## Fe5Ni3 (C222), under +2% of biaxial strain in the (001) plane ({110} on the underlying cubic axes)
PBEsol results
density of states within about 0.4 eV of the Fermi level: 1.090 states/eV per atom
spin polarisation near the Fermi level: -38.63 %
largest spin moment on one atom: 2.587 μB

## NaAlSi (sodium aluminum silicide) (No. 129), gallium dopant on an aluminum site (GaAl), 1 in 8
TPSS results
density of states within about 0.4 eV of the Fermi level: 0.151 states/eV per atom

## 2H-WTe2 (P63/mmc), sheet, 3 layers
rev-vdW-DF2 results
mean distance to the nearest neighbour: 2.736 Å
height between the outermost atoms: 17.73 Å

## cubic BAs (F-43m), (110) surface, 10.2 Å film
PBE results
surface energy: 1.46 J/m2